First-principles data

1. MnFe5Co2(010) surface (Cmm2), film 9.9 angstroms in thickness: GGA-PBEsol (remark: doubtful) surface energy γ 2.75 J/m²
2. CoNbGe2 (P4/nmm), (100) surface, 3.7 Å film: GGA-PBEsol surface energy γ 1.79 J/m²
3. TiSnS3Se(110) surface (Imm2), film 15.1 angstroms in thickness: mBEEF (remark: doubtful: it includes the strain energy of another functional's geometry) surface energy γ 0.25 J/m²
4. FeCoPd2(100) surface (I4/mmm), film 5.6 angstroms in thickness: r²SCAN (remark: doubtful: it includes the strain energy of another functional's geometry) surface energy γ 1.96 J/m²
5. AgNbSe3(100) surface (Cmcm), film 5.2 angstroms in thickness: r²SCAN surface energy γ 0.90 J/m²
6. LaPtGa3 (I4mm), (100) surface, 6.5 Å film: MACE-MPA-0 (machine-learned potential) surface energy γ 1.03 J/m²
7. LaCoGe2(001) surface (Cmcm), film 6.3 angstroms in thickness: r²SCAN surface energy γ 1.22 J/m²
8. BiGaSe3 (P21/m), (010) surface, 11.7 Å film: HSE surface energy γ 0.19 J/m²
9. Ca2NiCu(11-20) surface (R3m), film 6.1 angstroms in thickness: GGA-PBEsol surface energy γ 0.92 J/m²
10. BaYIn2(110) surface (P4/mmm), film 13.8 angstroms in thickness: GAM (remark: doubtful: it includes the strain energy of another functional's geometry) surface energy γ 0.67 J/m²
11. BaPdCuSb2(100) surface (P4/nmm), film 9.3 angstroms in thickness: TM (remark: doubtful: it includes the strain energy of another functional's geometry) surface energy γ 0.85 J/m²
12. Pt3Ni (R-3m), (11-20) surface, 5.4 Å film: MEAM (force field) surface energy γ 2.14 J/m²